Calculated properties

clean surface of Al2O3 in the amorphous phase, surface Al atom (bonded to 3 O, and to C of the adsorbate; level with the adsorbate-free surface's top heavy atom) beside intact adsorbed InMe3, θ = 0.90 nm⁻²
functional: r²SCAN+rVV10
remark: one small patch, and a learned potential made the glass; partly dissociated, with a bond stretched by over 18%; at best metastable, as a reacted form is lower
smallest bond length d(Al–O): 1.70 Å
longest Al–O bond: 1.81 Å
distance from surface Al to the bonded C atom of the adsorbate: 2.02 Å